r2SCAN + spin-orbit coupling gives Cu2HgSnTe3S [Cm] (remark: The undoped crystal's own electrons and holes change the coefficient by 10 μV/K or more up to 10²⁰ per cm³ at 300 K, up to 10²⁰ at 600 K and up to 10²⁰ at 900 K, and the second set's often at heavier doping and lower temperature too. Those values, of which some even have their sign reversed, hang on the overlap, and on giving electrons and holes the same relaxation time. r2SCAN can close a real gap. HSE06 gives these bands a gap of 0.25 eV) a undoped conductivity over relaxation time (third, 300 K) of 3.8 ×10¹⁸ per Ω m s, a undoped conductivity over relaxation time (third, 600 K) of 5.4 ×10¹⁸ per Ω m s and a undoped conductivity over relaxation time (third, 900 K) of 8.1 ×10¹⁸ per Ω m s.

r2SCAN+rVV10 gives BaSnS2 [P2_1/c, monoclinic] (T/K = 300) a frequency below which heat is carried in 100 nm grains (50%) of 44 cm-1 and a frequency below which heat is carried in 100 nm grains (90%) of 116 cm-1.

r2SCAN+U predicts that delafossite CuCrO2 has an isochoric specific heat at 298 K of 0.501 J/(g K).

r2SCAN+rVV10 gives Cs2IrOCl5 [Cmcm] (at 300 K) a median free path (heat carriers) of 9.9 nm, a median speed (heat carriers) of 1.4 km/s and a median lifetime (heat carriers) of 6.6 ps.

r2SCAN+rVV10 predicts that C6H6Br3N [P21/m] has a mean on site force constant (C) of 738 N/m, a mean on site force constant (H) of 233 N/m, a mean on site force constant (N) of 936 N/m and a mean on site force constant (Br) of 101 N/m.

r2SCAN+U gives CdV2(P2O7)2 [P-1, triclinic] (T/K = 300) a lattice thermal conductivity of 2.1 W/(m K), an isotopically pure lattice thermal conductivity of 2.1 W/(m K), a lattice thermal conductivity in 100 nm grains of 2.0 W/(m K), a lattice thermal diffusivity of 0.94 mm²/s, an isochoric heat capacity of 2.24 MJ/(m³ K) and a heat capacity weighted anharmonic linewidth percent of frequency of 3.1.

r²SCAN gives CuAlTeS [Cc, monoclinic] (remark: signs depend on the cell's orientation) a piezoelectric stress coefficient (e31) of -0.01 C/m², a piezoelectric stress coefficient (e32) of 0.02 C/m², a piezoelectric stress coefficient (e33) of 0.01 C/m² and a piezoelectric stress coefficient (e35) of 0.00 C/m².

r2SCAN+U gives MnZr(BO3)2 [R-3, rhombohedral] a rms displacement along one axis at 0 K (Mn) of 0.044 Å, a rms displacement along one axis at 0 K (Zr) of 0.034 Å, a rms displacement along one axis at 0 K (B) of 0.052 Å and a rms displacement along one axis at 0 K (O) of 0.056 Å.

r2SCAN+rVV10 gives Ba4As2S [I-42d, tetragonal] a rms displacement at 298 K (Ba, c) of 0.116 Å, a rms displacement at 298 K (Ba, perpendicular to c) of 0.115 Å, a rms displacement at 298 K (As, c) of 0.105 Å, a rms displacement at 298 K (As, perpendicular to c) of 0.110 Å, a rms displacement at 298 K (S, c) of 0.153 Å and a rms displacement at 298 K (S, perpendicular to c) of 0.112 Å.

r2SCAN + spin-orbit coupling predicts that mobile holes (h⁺) in Ge2TeSe [R-3m, rhombohedral] (remark: The undoped crystal's own electrons and holes change the coefficient by 10 μV/K or more up to 10¹⁸ per cm³ at 600 K and up to 10¹⁹ at 900 K, and the second set's often at heavier doping and lower temperature too. Those values hang on the gap, and on giving electrons and holes the same relaxation time. r2SCAN usually makes a gap too narrow. HSE06 gives these bands a gap of 0.44 eV) has a highest power factor over relaxation time (300 K) of 56 ×10¹⁰ W/(m K² s), a highest power factor over relaxation time (600 K) of 130 ×10¹⁰ W/(m K² s) and a highest power factor over relaxation time (900 K) of 200 ×10¹⁰ W/(m K² s).

r2SCAN+rVV10 and r2SCAN predicts that Ge2TeS2 [Cc, monoclinic] has a strongest Raman line of 89 cm-1, a strongest Raman line percent of area of 30, a strongest Raman line efficiency of 16000 ×10⁻⁹ per cm per sr, a total Raman efficiency of 54000 ×10⁻⁹ per cm per sr and a mean electronic permittivity of 6.39.

r2SCAN + spin-orbit coupling predicts that conduction-band electrons in KPrPdO3 [C2/m, monoclinic] (remark: The undoped crystal's own electrons and holes change the coefficient by 10 μV/K or more up to 10¹⁸ per cm³ at 600 K and up to 10¹⁹ at 900 K, and the second set's often at heavier doping and lower temperature too. Those values hang on the gap, and on giving electrons and holes the same relaxation time. r2SCAN usually makes a gap too narrow. In the DFT code and without spin-orbit coupling, HSE06 gives these bands a gap of 2.33 eV) has a Seebeck coefficient at 900 K (doping 1e+18 per cm³) of -406 μV/K, a Seebeck coefficient at 900 K (doping 1e+19 per cm³) of -459 μV/K, a Seebeck coefficient at 900 K (doping 1e+20 per cm³) of -313 μV/K and a Seebeck coefficient at 900 K (doping 1e+21 per cm³) of -122 μV/K.

r2SCAN and r2SCAN+rVV10 predicts that Ba2In5As5 [Pnma, orthorhombic] has a static dielectric constant of 21.7.

r²SCAN gives PbTi2O5 [Pmmn, orthorhombic] (T/K = 300) a frequency below which heat is carried (50%) of 104 cm-1 and a frequency below which heat is carried (90%) of 509 cm-1.

r2SCAN+rVV10 gives TmAgTe2 [P-421m] a highest phonon frequency of 167 cm-1, a highest longitudinal phonon frequency at gamma of 167 cm-1, a mean phonon frequency of 94 cm-1, a Debye temperature of the mean phonon frequency of 181 K, a widest phonon gap of 0 cm-1 and a zero point energy of 17.5 meV/atom.

r2SCAN + spin-orbit coupling predicts that mobile holes (h⁺) in Si2BP [I-42d, tetragonal] (remark: The undoped crystal's own electrons and holes change the coefficient by 10 μV/K or more up to 10¹⁸ per cm³ at 600 K and up to 10¹⁹ at 900 K, and the second set's often at heavier doping and lower temperature too. Those values hang on the gap, and on giving electrons and holes the same relaxation time. r2SCAN usually makes a gap too narrow. HSE06 gives these bands a gap of 0.93 eV) has a Seebeck coefficient at 600 K (doping 1e+18 per cm³) of 495 μV/K, a Seebeck coefficient at 600 K (doping 1e+19 per cm³) of 404 μV/K, a Seebeck coefficient at 600 K (doping 1e+20 per cm³) of 222 μV/K and a Seebeck coefficient at 600 K (doping 1e+21 per cm³) of 84 μV/K.

r2SCAN+U predicts that Ba2YFe3O8 [P4/mmm, tetragonal] has a rms displacement at 298 K (O, c) of 0.087 Å and a rms displacement at 298 K (O, perpendicular to c) of 0.078 Å.

r2SCAN + spin-orbit coupling gives SnS2 [R-3m, rhombohedral] a undoped Seebeck coefficient (a, 900 K) of -685 μV/K and a undoped Seebeck coefficient (c, 900 K) of 662 μV/K.

r²SCAN predicts that BeZnGe2As4 [I-42m, tetragonal] has a mean phonon frequency of 220 cm-1, a Debye temperature of the mean phonon frequency of 422 K, a widest phonon gap of 174 cm-1, a zero point energy of 40.9 meV/atom and an isochoric specific heat at 298 K of 0.343 J/(g K).

r2SCAN + spin-orbit coupling predicts that mobile holes (h⁺) in K2Ni3S4 [Fddd, orthorhombic] (remark: The undoped crystal's own electrons and holes change the coefficient by 10 μV/K or more up to 10¹⁸ per cm³ at 600 K and up to 10¹⁹ at 900 K, and the second set's often at heavier doping and lower temperature too. Those values, of which some even have their sign reversed, hang on the gap, and on giving electrons and holes the same relaxation time. r2SCAN usually makes a gap too narrow. HSE06 gives these bands a gap of 2.20 eV) has a highest power factor over relaxation time (300 K) of 13 ×10¹⁰ W/(m K² s), a highest power factor over relaxation time (600 K) of 14 ×10¹⁰ W/(m K² s) and a highest power factor over relaxation time (900 K) of 13 ×10¹⁰ W/(m K² s).

r2SCAN+U+rVV10 gives CoMn3O8 [R-3m, rhombohedral] (T/K = 300) a cubic forces at classical thermal displacements percent of harmonic of 13, a four phonon percent of heat carrying phonons scattering of 3 and a tunnelling percent of conductivity of 1.

r2SCAN+rVV10 gives W3MoSe8 [P-6m2, hexagonal] a thermal pressure at 300 K (a) of 1.7 MPa/K, a thermal pressure at 300 K (b) of 1.7 MPa/K and a thermal pressure at 300 K (c) of 0.61 MPa/K.

r²SCAN gives CuSc5S8 [F-43m] a mean phonon frequency (Cu) of 103 cm-1, a mean phonon frequency (Sc) of 214 cm-1 and a mean phonon frequency (S) of 240 cm-1.

r²SCAN gives Gd3YO6 [R-3, rhombohedral] (T/K = 600) a frequency below which heat is carried (50%) of 51 cm-1 and a frequency below which heat is carried (90%) of 114 cm-1.